{"compound": "Si dangling bond back-bonded to three O atoms near the Si(111)/SiO2 interface, model 2", "system": "1.2 Å into the amorphous SiO2 from interface 1", "method": "TASK", "remark": "one site in one model; one charge is only metastable; a nearby site is lower; a lower state of another sort isn't counted; the same calculation in HSE06 missed its lab check", "0/-1 trap level above the silicon valence band edge [eV]": 1.63}
{"compound": "an O vacancy near the interface of HfO2/SiO2 on Si(001)", "system": "2.2 Å into the amorphous SiO2 from interface 1, the upper (001) face of Si against SiO2, at a site bonded to 2 Si", "method": "HSE06", "remark": "one site in one model; one charge is only metastable; not converged with the cell's size; this method missed its lab check", "+1/0 trap level above the silicon valence band edge [eV]": -0.96, "depth of the (+1/0) transition level below the Si conduction band edge [eV]": 2.09, "trap energy E_T − E_V for the +1/0 transition, with respect to the a-SiO2 valence band [eV]": 2.83, "CTL (+1/0) depth below the a-SiO2 CBM [eV]": 4.64, "trap energy E_T − E_V for the +1/0 transition, with respect to the a-HfO2 valence band [eV]": 2.23, "CTL (+1/0) depth below the a-HfO2 CBM [eV]": 3.32}